According to RPBE on rescaled rev-vdW-DF2 geometries, outdiffusion of hydrogen at the TaSi$_{2}$(10$\bar{1}$2) surface with Si termination (weakest-bound H_ads of 10 per cell (9.8 atoms nm⁻²), starting 2.15–4.3 Å below the surface and ending in the first 2.15 Å below it, both at minimum-energy sites, coadsorbates staying on the surface) (remark: not checked against measurements; the saddle leads to a state with another adatom moved; not the effective barrier, as the route passes a lower minimum that would trap the atom) has a saddle-point energy relative to the initial site, ZPE not included of 0.56 eV.
According to r2SCAN+rVV10 on rev-vdW-DF2 geometries, an ordered monolayer of the amine C8H19N (R-NH2 → RNH2*, R = octyl) on bare tetragonal SrTiO3(001), SrO-ended (surface density 4.95 molecules per nm², 3 in each cell) (remark: this kind of calculation missed its lab check; such changes were mostly too negative) has a surface-dipole contribution to the work function change on coating (vacuum-level step, no band bending) of -0.46 eV.
At the RPBE//r2SCAN+rVV10 level, the reaction CH3* + H* → CH4(g) (recombinative desorption) at two neighbouring top atoms (C-CH3 and C-H) on otherwise H-terminated diamond(111) (simulation box cross-sectional area: 0.88 nm2) (remark: not checked against measurements; a structure isn't fully relaxed) shows a surface reaction energy before desorption of the gaseous product of 2.48 eV and a desorption energy of the gas-phase product of -0.04 eV.
At the r2SCAN ΔSCF on HSE06 geometries level, a Si atom (bonded to 3 O at 1.59 to 1.61 Å and 1 F at 1.63 Å; bonded to the added F; 1.3 Å into the amorphous SiO2 from the interface) at an O vacancy with added 2 F (charge 0; 0.5 Å into the amorphous HfO2 from the interface) in a stack of all-amorphous HfO$_{2}$-on-SiO$_{2}$ stack (remark: atoms' shifts narrowly missed their lab check; one small model of the interface; includes a wider rearrangement of the stack; the frozen core made Si's shifts 12% too large in test molecules) shows a ΔE$_{B}$(Si 2p) relative to the same atom in the defect-free system of 1.23 eV.
According to PBE0-D3(BJ) on r2SCAN+rVV10 geometries, the reaction Si-O + H2 → Si-H + H-O of one molecule with one Si-O bond in low-density SiO$_{2}$ glass (search over bonds of this kind, lowest result) (remark: the same calculation in r2SCAN+rVV10 missed its lab check on reaction energies; the glass is a bond-switching model) has a ΔE$_{r}$ with respect to the isolated gas molecule and the empty glass host (exothermic if < 0) of 0.27 eV.
According to rev-vdW-DF2, cleavage of Si$_{2}$Cl$_{6}$* to 2 SiCl$_{3}$* on Si-terminated C54-TiSi$_{2}$(111) at 3.7 N(CH$_{3}$)$_{2}$ nm⁻² precoverage (slab area 1.36 × 10⁻¹⁴ cm² per cell) (remark: this method missed its lab check on clean surfaces' barriers; only an estimate, as no saddle converged) has a forward barrier E$_{a}$,fwd, referenced to the adsorbed reactant of 1.93 eV and an apparent activation energy relative to the gas-phase reactant of 1.45 eV.
At the PBEsol + Landauer transport level, the Ti-decorated Σ3(112)/[1$\bar{1}$0] STGB in fcc-Ir (substituted for Ir, areal solute concentration 2.76 atoms/nm²) (remark: the same calculation in r2SCAN missed its lab check on pure metals' clean boundaries; the solute hardly binds there; the solute's site lies off the boundary plane; may not be converged) shows a change in specific resistance relative to the clean grain boundary of 0.142 fΩ m², a resistance–area product (RA) of 0.705 fΩ m², an average electron reflection coefficient of 58.7 % and a Landauer–Büttiker conductance per unit area of 0.8321 ×10¹⁵ S/m².
At the PBE0-D3(BJ)//ωB97X-D3(BJ) level, the gas-phase ion-pair formation e⁻ + BMe2(NiPr2) → BMe2⁻ + NiPr2⁺ (rearranged) + e⁻ (remark: not checked against measurements) shows a thermodynamic threshold (T = 0 K) of 9.66 eV.
At the rev-vdW-DF2 level, an ordered monolayer of the carboxylic acid C7H5F9O2 (R-COOH → RCOO* + H*, R = 1H,1H,2H,2H-perfluorohexyl, H* on a surface anion) on bare ZnO(10$\bar{1}$0) in the wurtzite structure (surface density 1.99 molecules per nm², 1 in each cell) (remark: this kind of calculation missed its lab check) shows a monolayer thickness (top atom of the uncoated surface to top atom of the molecules, excluding H) of 5.4 angstrom.
At the RPBE//r2SCAN+rVV10 level, the etch step (*N)3Si(NH2) + HCl(g) → (*N)2SiCl(NH2) + *NH (HCl breaking the Si-N back bond) on β-Si3N4(10-10) with 4.5 NH2 and 4.5 NH per nm² (1.32 nm² cell) (remark: r2SCAN+rVV10 missed its lab check on barriers; a higher saddle may lie on the way; the saddle covers only a later part of the step; the saddle covers only part of the step) shows an activation energy of the reverse reaction of 0.30 eV.
At the PBEsol + a Boltzmann size-effect model level, TaIr (Pmma) ((111) top surface, current along [01-1], single crystal with fully diffuse surfaces) (remark: not checked against measurements; its bulk resistivity comes from a calculation that missed its lab check; the lattice has imaginary phonons at 295 K in one or more functionals) shows a film resistivity ρ at t = 5 nm, T = 295 K of 36.9 μΩ·cm, a film resistivity ρ at t = 10 nm, T = 295 K of 31.0 μΩ·cm and a film resistivity ρ at t = 20 nm, T = 295 K of 28.2 μΩ·cm.
At the transition-state theory on PBEsol with r2SCAN+rVV10's prefactor level, a C adatom on Mo(211) (remark: the same calculation in r2SCAN+rVV10 missed its lab check on barriers) shows a surface-diffusion hop rate per path, lowest-barrier direction, 25 °C of 4.6e-06 s⁻¹, a surface-diffusion hop rate per path, lowest-barrier direction, 100 °C of 0.021 s⁻¹, a surface-diffusion hop rate per path, lowest-barrier direction, 250 °C of 320 s⁻¹ and a surface-diffusion hop rate per path, lowest-barrier direction, 400 °C of 67000 s⁻¹.
According to CCSD(T)//ωB97X-D3(BJ), the gas-phase protolysis BHBr2 + H2 → BH2Br + HBr (remark: the same calculation in ωB97M-V missed its lab check on activation energies; its basis overbinds saddles with such heavy atoms, so the barrier is probably too low) has a Δ‡H at 298 K (singlet PES, referenced to separated reactants) of 124.9 kJ/mol.
At the DFT-r2SCAN level, an O atom (bonded to 4 In; 3.82 Å from the defect) at interstitial H (charge -1; as a hydroxyl; nearest metals In at 2.5 Å, In at 2.5 Å, In at 2.6 Å, In at 2.8 Å and In at 3.2 Å) in amorphous In-Ga-O with In:Ga = 3:1 (remark: such values missed their lab check; a learned potential made the glass; metals trap two of the electrons, and in HSE06 such forms are almost never as stable as charge +1; includes a lasting rearrangement of the glass) shows a ¹⁷O C_Q of -3.57 MHz and an asymmetry parameter η of the electric field gradient tensor of 0.80.
At the PW6B95-D3(BJ)//ωB97X-D3(BJ) level, the gas-phase protolysis SiH(N(CH3)2)3 + PH3 → CH3N(CH3)SiH(PH2)N(CH3)CH3 + HN(CH3)2 (remark: the same calculation in ωB97M-V missed its lab check on activation energies) shows a Δ‡H at 298 K (singlet PES, referenced to separated reactants) of 133.2 kJ/mol.
According to LAK on r2SCAN geometries, a Zn atom (bonded to 5 O at 1.96 to 2.16 Å) in amorphous In-Zn-O with In:Zn = 1:3 (sample 6, generated by quenching, no defect introduced) (remark: such values missed their lab check; a learned potential made the glass) has a ⁶⁷Zn C_Q of 26.0 MHz.
According to HSE06-D3(BJ)//r2SCAN+rVV10, the etch step (*Ge)(*GeH)GeF2 + H2O(g) → (*GeH)GeF2(OH) + *GeH (H2O breaking the Ge-Ge back bond; once the site has reacted with 1 HF) on Ge(110), with one H on each top Ge atom (1.36 nm² cell) (remark: r2SCAN+rVV10 missed its lab check on barriers; a higher saddle may lie on the way; the saddle covers only part of the step) has an E$_{a}$ (from the adsorbed state) of 1.06 eV, a transition-state energy minus the sum of the isolated reactant energies of 0.81 eV, an activation energy of the reverse reaction of 0.99 eV and an overall reaction barrier, taken as the greatest climb from any state to one after it of 1.06 eV.
According to HISS, a nearest-neighbor Zn$_\text{Ga}$–v$_\text{N}$ pair in GaN (net spin moment: 1 μB for charge +1, 0 μB for charge 0) (remark: one charge is never the lowest (negative U)) has a configuration-coordinate difference ΔQ between the q = +1 and q = 0 equilibrium geometries of 3.72 amu^½ Å and a largest shift in atomic position between the relaxed +1 and 0 charge states of 0.27 angstrom.
At the DFT-r2SCAN level, an O atom (bonded to 3 In; 3.96 Å from the defect) at interstitial H (charge -1; as H on metal; nearest metals Ga at 1.5 Å, In at 2.3 Å, Ga at 3.4 Å, Ga at 3.7 Å and Zn at 3.8 Å) in amorphous In-Ga-Zn oxide (In:Ga:Zn = 3:2:1) (remark: such values missed their lab check; a learned potential made the glass; usually not the lowest form at this charge; includes a lasting rearrangement of the glass) shows a ¹⁷O C_Q of 6.38 MHz and an asymmetry parameter η of the electric field gradient tensor of 0.12.
According to DFT-r2SCAN, an In atom (bonded to 5 O; to 6 O without the defect; 3.31 Å from the defect) at an O vacancy (charge +2; the missing O was bonded to 4 Zn; nearest metals Zn at 2.0 Å, Zn at 2.4 Å, Zn at 2.8 Å, Zn at 2.8 Å and Zn at 3.1 Å) in amorphous In-Zn oxide (In:Zn = 1:2) (remark: not checked against measurements; a learned potential made the glass; includes a lasting rearrangement of the glass; without the cell's charged background, about 0.2 eV higher per unit of positive charge; with the core hole its sign may differ) has an initial-state ΔBE(In 1s) vs. the In mean in the defect-free film of 0.44 eV and a ΔE$_{B}$(In 1s, initial state) with respect to the same site in the defect-free cell of 0.38 eV.
At the DFT-PBEsol level, polar orthorhombic (Pca21) Hf$_{0.25}$Zr$_{0.75}$O$_{2}$ with La on 6.25% of the cation sites and compensating vacancies on 1.56% of the O sites (unstressed, one Zr$_{23}$Hf$_{7}$La$_{2}$O$_{63}$ SQS, uniform polarization inversion, polar → tetragonal → reversed polar) (remark: the same calculation in r2SCAN+rVV10 missed its lab check; real films switch at far lower fields) shows an intrinsic coercive field from max. dE/dP along the path, forward switching of 8.1 MV/cm and a homogeneous-switching coercive field from the path's steepest slope, backward of 4.3 MV/cm.
At the PBEsol + Landauer transport level, the W-decorated Σ3(112)/[1$\bar{1}$0] STGB in fcc-Cu (substituted for Cu, areal solute concentration 3.19 atoms/nm²) (remark: the same calculation in r2SCAN missed its lab check on pure metals' clean boundaries; may not be converged) shows a change in specific resistance relative to the clean grain boundary of 1.02 fΩ m², a resistance–area product (RA) of 1.12 fΩ m², an average electron reflection coefficient of 55.9 % and a Landauer–Büttiker conductance per unit area of 0.4981 ×10¹⁵ S/m².
At the B3LYP-D4/C-PCM level, the second intermediate in the aqueous cleavage of the B-O bond of B(OH)2-OSi(OH)3 (a cluster model of borosilicate glass) by HF2⁻ (6 further explicit waters, etchant at 1 mol/L, associative path; at this point: adduct) shows an internuclear distance of the scissile B–O bond to the leaving group of 1.620 angstrom, an interatomic distance between B and F in the new bond of 1.417 angstrom and an angle θ between the newly formed bond and the bond to the leaving group (LG) of 103 deg.
At the r2SCAN with HSE06 band edges level, C$_\text{O}$ in alpha-NbO$_{2}$ (Wyckoff position 16f, coordinated by 3 Nb at 2.04 Å on average, all Δμ = 0) (remark: a lower state may be missing; not checked against measurements) shows a defect formation energy at mid-gap of 5.70 eV and a thermodynamically stable charge state at E$_{F}$ = E$_{VBM}$ + E$_{g}$/2 of 0.00 e.
According to BEEF-vdW on rev-vdW-DF2 geometries, an ordered monolayer of the thiol C12H10S (R-SH → RS* + H*, R = biphenyl-4-yl, H* on a surface anion) on unpassivated (110) face of rutile-structured SnO$_{2}$ (remark: this kind of calculation missed its lab check; sensitive to the slab's thickness) has a most favourable monolayer density in terms of energy per molecule (of 2.33, 3.11 and 4.66) of 2.33 molecules/nm².
According to r2SCAN-D4/SMD//B3LYP-D4, the aqueous-phase reaction between NH$_{2}$OH and GeH(OH)$_{2}$(GeH$_{3}$) forming GeH(OH)$_{2}$(ONH$_{2}$) and GeH$_{4}$ (1 M undissociated species in pure water, implicit solvent only) (remark: checked against only a few measurements) has a Gibbs free energy of reaction at 25 °C of -10.5 kJ/mol.
According to DFT-PBEsol, Ag diffusion along the coincidence interface of Cu(111) with C-terminated 3C-SiC(-1-1-1) (13:9 coincidence cell, rotation angle 13.9°, SiC strained by -1.4% and -1.4%) (remark: the same calculation in r2SCAN missed its lab check; an idealized interface) has a relative stability of substitutional Ag (energy above the lowest-energy Ag state there) of 0.00 eV and a ΔE(Ag_Cu–V_Cu) vs. the lowest-energy Ag configuration there of 0.57 eV.
According to harmonic transition-state theory on rev-vdW-DF2, the reaction Ru(cyclo[CCHCHCHCH])(Cp)* → Ru(Cp)* + cyclo[CCHCHCHCH]* on Ru(10-11) (remark: this method missed its lab check on barriers; an adsorbate's ring lies on the surface, and has nearly left its metal) has a log10 of the forward rate constant in s⁻¹ at 200 °C of 7.0, a log10 of the forward rate constant in s⁻¹ at 300 °C of 8.0 and a log10 of the forward rate constant in s⁻¹ at 400 °C of 8.7.
According to DFT-HSE06, a nearest-neighbor Ba$_\text{Hf}$–v$_\text{O}$ pair in monoclinic HfO$_{2}$ (3-fold Hf-coordinated O site, mean distance 2.08 Å, total magnetic moment 1 μB for q = -1 and 0 μB for q = -2) (remark: such barriers missed their lab check, and real ones can be far lower) has an E$_{b}$,n (classical, CC diagram, q = -1 before capture) of 0.03 eV and a Marcus activation energy for electron capture by the defect in charge state -1 of 0.04 eV.
At the r2SCAN-D4/SMD//B3LYP-D4 level, the aqueous cleavage of the Si-Si bond of SiH2(OH)-SiH3 (a cluster model of silicon) by water (helped by NH3) (3 further explicit waters, etchant at 1 mol/L, associative path) (remark: this method missed its lab check) shows a ΔG$_{RC}$ relative to isolated reactants (T = 25 °C) of 5.9 kJ/mol, a ΔG$_{TS1}$ referenced to the separate reactants (Si–O bond making and H transfer, T = 25 °C) of 39.1 kJ/mol, a Gibbs free energy at 25 °C of adduct intermediate Int1 referenced to the infinitely separated reactants of 37.6 kJ/mol, a ΔG(TS2, Si–Si cleavage) vs. separated reactants at 25 °C of 51.0 kJ/mol, a relative free energy of the bond-cleaved second intermediate bearing a new group on its center (25 °C, sum of isolated reactants set to zero) of 22.7 kJ/mol and a TS3 free energy referenced to the free reactants (H transfer, 25 °C) of 15.6 kJ/mol.
At the LAK on r2SCAN geometries level, a Ga atom (bonded to 4 O; 3.93 Å from the defect) at an O vacancy holding two H (charge 0; as two H on metals; the missing O was bonded to 4 Zn; nearest metals Zn at 1.6 Å, Zn at 1.8 Å, Zn at 2.3 Å, Zn at 2.6 Å and Zn at 3.4 Å) in amorphous Ga-Zn-O with Ga:Zn = 1:2 (remark: such values missed their lab check; a learned potential made the glass) shows a ⁷¹Ga quadrupole coupling constant (C_Q) of 11.8 MHz.
According to r2SCAN+rVV10, the band of the As-H stretch of AsH2 bonded to Si (the higher in wavenumber of 2 such; one mode per cell) at the reacting site after the step AsH3(g) → AsH2* + H* (at the two atoms of one dimer (bare Si and bare Sn)) on clean Si(001)-2×1 (2.4 nm² cell) (remark: the product may have lower forms) has an avg. bond length (stretching bonds) of 1.524 angstrom and a Cartesian force constant of the bonded pair projected onto the bond axis of 16.4 eV/Å².